Simulation summary

Within GW (G0W0@HSE06), LiAgCrO4 [I-4] (+2.4% uniaxial strain along [001]) is found to have a theoretical smallest direct gap of 4.775 eV and a median energy of the optical transitions of 8.443 eV. orthorhombic ordered PbSe0.5S1.5 [Pmc21, orthorhombic] was studied in HSE, where its theoretical smallest direct gap equals 1.219 eV and its median energy of the optical transitions equals 4.085 eV. orthorhombic ordered In0.25Ga0.75P0.5Sb0.5 [Cmm2, orthorhombic] (+3% [100] uniaxial strain, lateral dimensions fixed) was studied in r²SCAN, where its theoretical smallest direct gap equals 0.190 eV. Within HSE, rhombohedral Pb3ZnSnS5 [R3m, rhombohedral] is found to have a theoretical smallest direct gap of 1.190 eV. Within GW (G0W0@PBEsol), monoclinic ordered In0.1Ga0.1Al0.8As0.4P0.6 [Pm, monoclinic] (+1.5% (001) biaxial strain, out-of-plane dimension fixed) is found to have a theoretical smallest direct gap of 1.972 eV. rhombohedral Cs2SrBe2F8 [R-3m, rhombohedral] was studied in r²SCAN0, where its theoretical smallest direct gap equals 10.35 eV. trigonal In4Ga2Se5S [P3m1, trigonal] (+2.4% uniaxial strain parallel to [1-100]) was studied in B3PW91, where its theoretical smallest direct gap equals 1.315 eV. vacancy-ordered double perovskite cesium hexabromotellurate(IV) (+1.5% [001] uniaxial strain, lateral dimensions fixed) was studied in DFT-LDA, where its theoretical smallest direct gap equals 2.305 eV.